Simulation summary

compound; space group; method; density [g/cm³]; decomposition energy (negative if stable) [meV atom⁻¹]; cohesive energy [eV/atom]; density of states at the Fermi energy [per eV per atom]
Co2Pd14S7; P-43m, #215; r2SCAN meta-GGA; 8.52; 25; 4.10; 0.32